Au (space group Fm-3m), free-standing 0.71 nm thick (111) film, 3 atomic layers, with 6.8 N atoms/nm² adsorbed in an ordered layer on the top face, 300 K, current along [10-1] by RPBE on rescaled r2SCAN geometries (remark: not checked against measurements) => ballistic conductance normalised to width 4.43 G₀/nm, ballistic conductance per unit cross-sectional area 0.472 ×10¹⁵ S/m², ballistic G/A as a fraction of the bulk value 0.540, conductivity relative to bulk at the same constant relaxation time 0.294, fraction of the adsorbate-free film's ballistic conductance along the same lattice direction 0.507